First-principles data

1. amorphous HfO₂ with 6.7 OH/nm², tetrakis(dimethylamido)hafnium adsorbed on a full inhibitor layer of pyrrole (bound by pyrrole + OH* → C4H4N* + H2O; 3.3 per nm²), less one molecule per cell,, simulation cell cross-section 1.19 nm²: r²SCAN+rVV10 (remark: one patch of a glass that a learned potential made) closest approach of the molecule's H to any surface Hf atom 2.54 Å, z(Hf, precursor) − z(top heavy atom, undisturbed layer) -0.7 Å, total Bader charge of the adsorbed molecule -0.02 e